[PBEsol] AlLa2Pd6 (space group R-3m, No. 166): volume per atom = 18.5 Å³ per atom
[r2SCAN] Co4RuZr5 (space group P4/mmm, No. 123): volume per atom = 16.7 Å³ per atom
[LDA] I3Li2Tl (space group P-4m2, No. 115): volume per atom = 31.2 Å³ per atom
[HSE06] ordered Mg0.5Hg0.5Se (space group Cm, No. 8): volume per atom = 27.8 Å³ per atom